* Zn₁₀HfCa₃ (Immm, No. 71): r2SCAN density 5.99 g/cm^3, energy above the lowest-energy combination of other phases 73 meV/atom, cohesion energy 2.17 eV/atom, density of states at the Fermi level 0.38 per eV per atom
* Hf₃AsN₃ (P3̄1m, No. 162): HSE06 calculated energy gap 0.00 eV
* Al₇Ni₄Se₂ (0001) surface (R3̄m, No. 166), nonmagnetic calculation: r2SCAN E_vac − EF 6.60 eV
* Sn₁₂GdSr₂RbO₁₆ (P1, No. 1): r2SCAN volume per atom 19.1 Å3/atom
* PtFeSc₄CsTe₂ (P4/mmm, No. 123): r2SCAN volume per atom 27.2 Å3/atom
* AlFeMn₂Zr₂ (Cmcm, No. 63): r2SCAN total magnetic moment per atom 0.00 Bohr magnetons per atom
* Zr₂GeO₆ (P2/c, No. 13): r2SCAN total magnetic moment per atom 0.00 Bohr magnetons per atom
* luzonite AlGa₃As₄: r2SCAN+rVV10 B0 76 GPa